TiPtNiZn (space group #119) / SevenNet-0 (machine-learned potential) (remark: doubtful: it relaxed to a cell whose proportions differ from the given one's by over 8%) / formation energy -0.6 eV/atom
Al3O (space group P6322) / WC (remark: doubtful: it includes the strain energy of another functional's geometry) / formation energy -0.6 eV/atom
C8H7BrSe2 (space group P-1) / r2SCAN+D3(BJ) / formation energy 0.0 eV/atom
HfTi5Ge4 (space group #83) / r2SCAN / formation energy -0.7 eV/atom